First-principles data

Crystal & Case & Method & Remark & Result \\
\hline
non-crystalline Al$_2$O$_3$ & reaction Al-O + NH3 → Al-NH2 + H-O of one molecule with one Al-O bond, attack on Al bonded to 5 O, cleaving one typical 1.82 Å bond to O that links 3 Al, at 118° and 132° to that bond & transition-state theory on r2SCAN+rVV10 & not checked against measurements; a learned potential made the glass; other bonds change too; the search is unsure in glasses with a metal; includes the molecule's move from another atom, where it may react more easily; the attacked bond doesn't fully break; no tunnelling or back reaction & log₁₀ k (k in s⁻¹, from the reactant complex, 400 °C) 8.4; log₁₀ k (k in s⁻¹, from the reactant complex, 900 °C) 10.5 \\
gas-phase reaction HCOOH → H2O + CO & - & transition-state theory on PBE0-D3(BJ) with Lindemann falloff & the same calculation in ωB97M-V missed its lab check on main-group rates & log10(k/s⁻¹) at 300 °C and 100 Pa N$_2$ -13.6 \\
borophosphosilicate glass with three B and two P to 14 Si (modelled as Si28B6P4O75) & reaction Si-O + H2 → Si-H + H-O of one molecule with one Si-O bond, at one 1.61 Å bond picked as typical, with the attacked Si bonded to 4 O, and the leaving O to 2 Si at an angle of 137° to the bond & transition-state theory on r2SCAN+rVV10 & not checked against measurements; the glass is a bond-switching model; may be several orders of magnitude too high; no tunnelling or back reaction & log₁₀ k (k in s⁻¹, from the reactant complex, 25 °C) -33.9; lg r at 25 °C (reaction frequency r per bond in s⁻¹, gas uptake equilibrated at 1 bar) -40.3 \\
gas-phase reaction Si3H8 → SiH3SiSiH3 + H2 & - & transition-state theory on CCSD(T)//PBE0-D3(BJ) with Lindemann falloff & the same calculation in ωB97M-V missed its lab check on main-group rates; the saddle lies below the separated products & log10(k/s⁻¹) at 300 °C and 100 Pa N$_2$ -5.1 \\